First-principles data

the C$_3$Ti$_2$W$_2$ (001) surface (space group C2/m, No. 12) (10.3 Å thick film) was studied in MACE-MPA-0 (machine-learned potential), where its surface energy equals 2.78 J/m².